DFT results

Formula, Space group, Case, Functional, Remark, Result
gas-phase reaction CoCp2 + Si(OH)(NH2)3 → Co(OSi(NH2)3)Cp + CpH, -, second reactant: a molecular model of a silanol on nitride; surface modeled: silicon nitride, ωB97M-V//ωB97X-D3(BJ), "another of the model's groups binds in the highest saddle, which may lie too low", "Eckart tunneling factor at the highest transition state (100 °C, quartet path) 0.84; Eckart tunneling factor at the highest transition state (200 °C, quartet path) 0.84; Eckart tunneling factor at the highest transition state (300 °C, quartet path) 0.85; Eckart tunneling factor at the highest transition state (400 °C, quartet path) 0.86"
aqueous Si-Cl scission on post-halogen-etch Si (Si(SiH3)3-Cl cluster) with F⁻ as the attacking species, -, "1 further explicit water, etchant at 1 mol/L, associative path", ωB97M-V/C-PCM//B3LYP-D4, "this method missed its lab check; no saddle was found, so a constrained structure stands in for it; with so few waters the separated reactants lie too high, so the etchant seems too reactive", "first transition-state free energy referenced to the reactants at infinite separation (silicon–fluorine bond formation, 25 °C) 30.7 kJ mol⁻¹; Gibbs free energy change ΔG on going from the separated reactants to the second TS (Si–Cl scission) at 25 °C -46.6 kJ mol⁻¹"
a free-standing (100) film of 5 cation layers cut from rutile (P42/mnm) SnO2, -, bare, r2SCAN on r2SCAN+rVV10 geometries, not checked against measurements, surface energy (mean of both faces) 1.45 J/m²; excess energy over the rutile-type (P42/mnm) bulk crystal 551.7 meV per cation; vacuum-level difference ΔE_vac between the two sides (absolute value) 0.00 eV
non-crystalline In-Ga oxide of metal composition In:Ga = 1:2, -, "O atom (bonded to 2 In and 2 Ga; 3.70 Å from the defect) at an O vacancy (charge +2; the missing O was bonded to 1 In and 2 Ga; nearest metals Ga at 2.1 Å, In at 2.1 Å, Ga at 2.2 Å, Ga at 2.6 Å and Ga at 3.4 Å)", DFT-r2SCAN, "such values missed their lab check; a learned potential made the glass; includes a lasting rearrangement of the glass; the sign means little, as η is near 1", ¹⁷O quadrupolar coupling constant C_Q -1.53 MHz; quadrupolar asymmetry 0.91
bare Mo(110), -, "surface Mo atom (bonded to 10 Mo, and to Cl and B of the adsorbate; 0.1 Å above the adsorbate-free surface's top heavy atom; one of 3 alike) beside intact adsorbed BCl3, coverage 0.89 per nm²", r2SCAN on r2SCAN+rVV10 geometries, "at best metastable, as a reacted form is lower", ground-state Bader charge of Mo 0.21 e; Bader charge of Mo with the core hole (hole charge included) -0.23 e; highest minus lowest initial-state Mo 3d5/2 core-level shift (CLS) among like atoms 0.16 eV
amorphous Ta2O5 surface with an OH density of 4.7 nm⁻², -, "reaction O-H* + Ru(tmm)(CO)3 → O-Ru(CO)3(tmm·H)* (Ru(tmm)(CO)3 = tricarbonyl(trimethylenemethane)ruthenium) at a full inhibitor layer of trimethoxy(propyl)silane (bound by Si(nPr)(OMe)3 + H* → SiC5H13O2* + CH4O; 1.6 per nm²), less one molecule per cell,, supercell area of 1.27 nm²", optB88-vdW//r2SCAN+rVV10, not checked against measurements; one patch of a glass that a learned potential made; the slab has a lower form, "apparent activation energy relative to the separated reactants 0.22 eV; activation barrier relative to the adsorbed state 1.04 eV; ΔE_TS, inhibited minus uninhibited surface, each at its best site 0.16 eV; final-state energy with products adsorbed, relative to reactants at infinite separation -1.13 eV"
TaF5 adsorbed on the clean anatase TiO2(101) surface, -, "coverage 0.86 × 10¹⁴ cm⁻², molecular state", HSE06-D3//r2SCAN+rVV10, "not checked against measurements; counts from the monomer, though the vapour can be largely dimers", E_ads (negative for stable adsorption) -2.21 eV
amorphous SiO2 surface with an OH density of 4.1 nm⁻², -, "triisobutylaluminium adsorbed, supercell area of 1.45 nm²", transition-state theory on HSE06-D3(BJ)//r2SCAN+rVV10, not checked against measurements; one patch of a glass that a learned potential made; the slab has a lower form, Arrhenius E_a for molecular desorption at 250 °C 1.46 eV; log10 of the first-order rate constant for molecular desorption in s⁻¹ at 150 °C 2.0; log10 of the first-order rate constant for molecular desorption in s⁻¹ at 250 °C 5.4; log10 of the first-order rate constant for molecular desorption in s⁻¹ at 350 °C 7.6; log10 of the first-order rate constant for molecular desorption in s⁻¹ at 450 °C 9.2
oxygen vacancy in amorphous In–Ga–Zn–O (In:Ga:Zn = 1:2:1), -, "O site with 2 In + 1 Ga neighbours, averaged over 3 sites, E_F = CBM, ½O2 reference", DFT-HSE06, a learned potential made the glass; not checked against measurements, energy of formation for charge state +2 4.14 eV
Th at the coherent interface of Ir(111) with Ru(0001), -, "one solute atom per 0.77 nm², matched at 1:1 surface cells, rotated by 0°, Ru strained by 0.5% and 0.5%", DFT-r2SCAN, "not checked against measurements; an idealized interface, with no sites tried inside the Ru", "solute binding energy at the most stable site relative to a substitutional site in bulk Ir, negative if bound 0.00 eV"
clean Si0.25Ge0.75(001)-2×1, -, "band of the bend of SiH bonded to two Ge and Si (2 modes per cell) at the reacting site after the step GeH4(g) → GeH3* + H* (at the two atoms of one dimer (bare Si and bare Si)), simulation cell of 2.5 nm²", r2SCAN+rVV10, the product may have lower forms, mean harmonic wavenumber weighted by IR intensity 611 cm⁻¹; ν̃_harm with H replaced by ²H 459 cm⁻¹
the aqueous cleavage of the Si-C bond of Si(OH)3-C(SiH3)3 (a cluster model of SiC or SiCO) by acid hydrolysis with H3O⁺, -, "3 further explicit waters, etchant at 1 mol/L, associative path", ωB97M-V/C-PCM//B3LYP-D4, "this method missed its lab check; probably too high, as the hydronium must stay beside the bond", "complexation free energy at 25 °C (reactant complex minus separated reactants) 29.2 kJ mol⁻¹; first transition-state free energy referenced to the reactants at infinite separation (silicon–oxygen bond formation, 25 °C) 99.9 kJ mol⁻¹; G_rel of TS2 (Si–C scission + 3 H transfers, 25 °C, zero at isolated reactants) 197.2 kJ mol⁻¹; ΔG of the product complex vs. separated reactants (25 °C) -20.9 kJ mol⁻¹"
gaseous SiEt⁻, -, "triplet, anion of: ethylsilicon", PBE0-D3(BJ)//ωB97X-D3(BJ), "the singlet is spin-contaminated, so the true gap is probably about twice this", S–T gap E_singlet − E_triplet (without ZPVE) 0.21 eV
amorphous InGaZnO4 (cooled at 270 K/ps), -, -, DFT-r2SCAN, a learned potential made the glass, mean Bader partial charge of indium 1.94 e; mean Bader partial charge of gallium 1.94 e; mean Bader partial charge of zinc 1.31 e; mean Bader partial charge of oxygen -1.30 e
"benzotriazole adsorbed on bare θ-TaN(0001), ending in Ta", -, "coverage 1.12 × 10¹⁴ cm⁻², molecular state", r2SCAN+rVV10, "the surface is metastable, as it has a lower form", adsorption-induced deformation energy of the surface 0.50 eV; deformation energy of the adsorbate 5.55 eV; interaction energy of adsorbate and substrate frozen in their adsorbed geometries -11.62 eV; change in nonlocal dispersion energy on adsorption -0.95 eV
oxygen vacancy in amorphous Ga–Zn–O (Ga:Zn = 5:1), -, sample-averaged value, HSE06 + transition-state theory with r2SCAN prefactors, a learned potential made the glass; not checked against measurements, "E_a of defect diffusion in charge state +2, 100–400 °C 1.62 eV"
gas-phase ion-pair formation e⁻ + TMCTS → C4H15O4Si4⁺ (SMILES C[Si]1O[SiH](C)O[SiH](C)O[SiH](C)O1) + H⁻ + e⁻, -, "parent molecule: 2,4,6,8-tetramethylcyclotetrasiloxane", r2SCAN-D4//ωB97X-D3(BJ), not checked against measurements, thermochemical onset at 0 K 9.04 eV
As substituting for Si at the coincidence interface of C54 TiSi2(001) with Ti-terminated TiN(111), -, "1 solute atom/1.38 nm², supercell matching 7:19 surface cells, rotation θ = 4.2°, ε(TiN) = -3.1%, -3.6%, with a < b < c", DFT-r2SCAN, "not checked against measurements; an idealized interface, with no sites tried inside the TiN; may not be fully relaxed; the host has moments that may be an artifact; the interface was relaxed in a higher electronic state; the conductor would break within itself first", "free-surface segregation energy from a substitutional site in bulk TiSi2 (negative if bound), solute on the TiSi2 fracture surface -0.85 eV"
RhF6 adsorbed on Si-terminated MnP-type RhSi(011) (axes b < a < c), -, -, optB88-vdW//rev-vdW-DF2, the same calculation in rev-vdW-DF2 missed its lab check on binding energies, "harmonic ΔG_ads at 200 °C, 10 Pa -5.40 eV; harmonic ΔG_ads at 300 °C, 10 Pa -5.16 eV; harmonic ΔG_ads at 400 °C, 10 Pa -4.93 eV"
wurtzite cadmium selenide, "P63mc, hexagonal", Hf_Cd, DFT-HSE06, -, "nearest-neighbour distance d_NN of Hf (neighbour: Se), charge +2 2.54 Å; magnitude of the Hf displacement from its lattice site for defect charge +2 0.03 Å"
interstitially incorporated Cu in amorphous Si2N2O, -, "0 charge state, average over supercells", DFT-r2SCAN, a learned potential made the glass; charge or spin leaves the guest in some cells, Q_Bader(Cu) at the saddle point of the migration path 0.65 e; net spin moment at the transition state of migration 1 μ_B; nearest-neighbour distance of Cu at the migration saddle point 2.04 Å; E_strain of the glass (transition state of migration) 1.95 eV
an O vacancy holding two H in amorphous In-Ga-Zn oxide (In:Ga:Zn = 1:4:1), -, mean over sites, r2SCAN + transition-state theory, a learned potential made the glass; not checked against measurements, log10 of the lowest-barrier reaction rate (per second) from two H on metals to H2 at 100 °C in charge state 0 -4.3; log10 of the lowest-barrier reaction rate (per second) from two H on metals to H2 at 250 °C in charge state 0 0.8; log10 of the lowest-barrier reaction rate (per second) from two H on metals to H2 at 400 °C in charge state 0 3.6
"ZrO2 in the antipolar orthorhombic phase, space group Pbca (No. 61)", -, "polar-phase (111) in-plane lattice, ε_∥ = 0%, this phase in its lowest-energy epitaxial orientation", HSE06 on r2SCAN+rVV10 geometries, not checked against measurements, "ΔE_HOMO relative to the polar Pca2_1 film, aligned at the anions -0.12 eV; lowest unoccupied level relative to that of the polar Pca21 film, aligned at the anions -0.17 eV"
cubic aluminum (Al), "Fm-3m, cubic", "decohesion at a (111) layer of tungsten atoms substituting for aluminum, W coverage 3.63 atoms nm⁻² or 1 per 4 primitive 1×1 cells, no net cell charge, cleavage through a 2.30 Å interlayer gap, W on the relaxed free surface after separation", DFT-r2SCAN, -, work function Φ (of the face with W) 4.19 eV